Simulation summary

Formula, Space group, System, Method, Partial charge on niobium from Bader analysis [e], Magnetic moment on the Nb atom [μ_B], Ω_rel [Å³], Closest Nb-Si contact [angstrom], Closest Nb-Ni contact [angstrom]
Ni2Si (dinickel silicide), Pnma, "one added atom of niobium, Ni-site kick-out, with the displaced Ni kept in the cell", r²SCAN, 1.19, 0, 27.3, 2.52, 2.65